First-principles data

When the silicon–nitrogen complex (Si<sub>Hf</sub>–N<sub>O</sub>) in HfSiO<sub>4</sub> (space group I4<sub>1</sub>/amd) (most stable geometry for each charge state) is calculated with DD-r2SCAN (remark: not checked against measurements), the relaxation volume (charge -1, Fermi level at the valence band top) is -4.8 Å³, the relaxation volume (charge -1, Fermi level at the conduction band bottom) is -8.7 Å³, the slope of the formation energy with tensile biaxial strain in the (001) plane (charge -1, Fermi level at the valence band top) is 269 meV/%, the slope of the formation energy with tensile strain under uniaxial stress along [100] (charge -1, Fermi level at the valence band top, minimum over orientations) is 73 meV/% and the slope of the formation energy with tensile strain under uniaxial stress along [100] (charge -1, Fermi level at the valence band top, maximum over orientations) is 182 meV/%.

We ran rev-vdW-DF2 on the splitting of surface-bound SiH<sub>3</sub>N(CH<sub>3</sub>)<sub>2</sub> into adsorbed SiH<sub>2</sub>N(CH<sub>3</sub>)<sub>2</sub> and one hydrogen adatom on the silicon-terminated (111) face of CoSi<sub>2</sub> precovered with 5.4 cobalt atoms per square nanometer (periodic surface cell of 1.12 square nanometres) (remark: this method missed its lab check on clean surfaces' barriers; an adsorbed state may be short-lived; it may split as it lands; no saddle was found on the path) and found that its energy of the proposed path's top above the adsorbed reactant is 0.00 eV.

We ran r2SCAN on HSE06 geometries on the nitrogen–nitrogen complex (N<sub>O</sub>–N<sub>O</sub>) in rutile GeO<sub>2</sub> (charge 0, spin 1, about C2h symmetry, nucleus: O with 3 Ge at 1.88 to 1.90 Å, 2.47 Å from the atom with the most spin, mean of 2 alike) (remark: in a test radical the isotropic part was over 25% off the all-electron value) and found that its isotropic ¹⁷O hyperfine coupling a is 2.93 MHz and its axial ¹⁷O hyperfine coupling b (A∥ = a + 2b) is -0.84 MHz.

We ran PBE0-D3(BJ)/SMD//B3LYP-D4 on the aqueous reaction H3PO4 + Zr(OH)3(OZrF2(OH)) → ZrF2(OH)(OP(O)(OH)2) + Zr(OH)4 (undissociated molecules at 1 mol/L in pure water, no explicit solvent) (remark: checked against only a few measurements) and found that its Gibbs energy of reaction at 25 °C is -9.7 kJ/mol.

When the band of the bend of BH bonded to B and Si (the higher in wavenumber of 2 such; one mode per cell) at the reacting site after the step Si-H* + B2H6 → Si-B2H5* + H2 on (2×1)-reconstructed Si(100) surface with each dimer atom capped by a single H (slab model with a cell area of 1.2 nm²) is calculated with r2SCAN+rVV10 (remark: not checked against measurements; the product may have lower forms), the infrared intensity (per cell, field normal to the surface) is 10 km/mol.

When the etch step *GaCl2 + *N + HF(g) + H2O(g) → *GaCl2-F + *N-H + H2O(g), where F is shared with Ga (HF splitting its H-F bond over GaCl2 and N, with H2O as the proton's relay) on GaN(0001) with 0.75 ML Cl (relative to top-layer Ga) (in-plane supercell area: 1.05 nm2) is calculated with rev-vdW-DF2//r2SCAN+rVV10 (remark: not checked against measurements; a higher saddle may lie on the way; other bonds change too; the polar slab has an unscreened field; the saddle covers only a later part of the step), the activation barrier (from the adsorbed state) is 2.38 eV and the transition-state energy (relative to the separated reactants) is 1.13 eV.

We ran ωB97M-V//ωB97X-D3(BJ) on gaseous BMe2(NiPr2) (name: (diisopropylamino)dimethylborane) and found that its vertical ionization energy is 8.61 eV.

When the binding of C<sub>3</sub>H<sub>2</sub>O<sub>4</sub>²⁻ to [Mn(C<sub>3</sub>H<sub>2</sub>O<sub>4</sub>)(H<sub>2</sub>O)<sub>4</sub>] in water to give [Mn(C<sub>3</sub>H<sub>2</sub>O<sub>4</sub>)<sub>2</sub>(H<sub>2</sub>O)<sub>2</sub>]²⁻ and 2 H<sub>2</sub>O (ligand, in any protonation state: malonate) is calculated with r2SCAN-D4/SMD//B3LYP-D4 with no outer waters (remark: the same calculation in ωB97M-V/SMD missed its lab check; the method's mean absolute error on like measurements is 10.1 log units), the log10 of the binding constant at 25 °C is 9.5.

We ran one-shot HSE06 on r2SCAN+rVV10 orbitals and geometries on a free-standing θ-Al<sub>2</sub>O<sub>3</sub>(010) slab (C2/m) with 10 cation layers (3 adsorbed H<sub>2</sub>O per face per 64 Å² surface unit cell, indices based on a 11.8 × 2.9 × 5.6 Å unit cell) (remark: the same calculation in r2SCAN+rVV10 missed its lab check) and found that its surface energy (mean of both faces, relative to the crystal and free H2O at 0 K) is 0.50 J/m2 and its energy change from the bare film (per H2O taken up, negative if favorable) is -1.627 eV.

When an O vacancy near the interface of Al2O3 on As-terminated In0.5Ga0.5As(001) (3.6 Å into the amorphous Al2O3 from interface 2, the lower As-terminated (001) face of In0.5Ga0.5As against Al2O3, at a site bonded to 3 Al) is calculated with HISS (remark: one site in one model; one charge is only metastable; the glass itself may hold the carrier; includes a wider rearrangement of the stack; not converged with the cell's size; a lower structure may be missing; the same calculation in HSE06 missed its lab check), the transition level above valence band of In0.5Ga0.5As (+2/0) is 1.15 eV.

We ran LAK ΔSCF on r2SCAN geometries on an O atom (of a hydroxyl; neighbours Zn at 1.95 Å (which has 4 O), Zn at 1.97 Å (4 O), Zn at 2.03 Å (4 O); H at 1.028 Å; 1.03 Å from the defect) at interstitial H (charge +1; as a hydroxyl; nearest metals Zn at 2.3 Å, Zn at 2.4 Å, Zn at 2.6 Å, Zn at 2.6 Å and Zn at 2.6 Å) in In-Zn-O in the amorphous phase (In:Zn at. ratio 1:2) (remark: a learned potential made the glass; without the cell's charged background, about 0.2 eV higher per unit of positive charge) and found that its core-level O 1s binding-energy shift (relative to its element's mean in the defect-free film) is 1.85 eV.

We ran DD-PBE0 on HSE06 geometries on the phosphorus–magnesium complex (P<sub>C</sub>–Mg<sub>Si</sub>) in 4H-SiC (4H polytype, charge +1, spin 1, on the quasi-cubic site of C and the quasi-cubic site of Si, about Cs symmetry, nucleus: Si with 4 C at 1.86 to 1.92 Å, 1.89 Å from the atom with the most spin, mean of 2 alike) (remark: the isotropic part lacks core polarization) and found that its isotropic ²⁹Si hyperfine coupling a is 11.4 MHz and its axial ²⁹Si hyperfine coupling b (A∥ = a + 2b) is -0.91 MHz.